First-principles data

Formula  System  Functional  Remark  Result
3C-silicon carbide  tantalum incorporated on the silicon sublattice, lowest formation energy configuration for each q  HSE06  not checked against measurements  relaxation volume in charge state +1 with the Fermi level at the valence band maximum 7.4 Å3; Ω_rel for q = +1 with EF at the conduction-band minimum 6.9 Å3; biaxial strain coefficient of the formation energy ((001) plane, tensile strain positive) in charge state +1, Fermi energy at the valence-band maximum -141 meV/%; strain derivative of the defect formation energy under uniaxial tension along [110], charge state +1, Fermi level at the VBM -75 meV/%
monoclinic hafnium oxide  cobalt incorporated on the hafnium sublattice, lowest formation energy configuration for each q  HSE06  not checked against measurements  relaxation volume in charge state -2 with the Fermi level at the valence band maximum 2.1 Å3; Ω_rel for q = -2 with EF at the conduction-band minimum 2.0 Å3